Computed values

orthorhombic Sc₃Ni₄Ge₂Si₂ (Immm, #71) by r2SCAN+rVV10 => density of states within about 0.4 eV of the Fermi level 0.471 states/eV per atom
tetragonal TaNb₄Cu₄Si₄ (I4/m, #87), silver dopant on a copper site, 1 in every 8 substituted by LDA (VWN) => density of states within about 0.4 eV of the Fermi level 0.339 states/eV per atom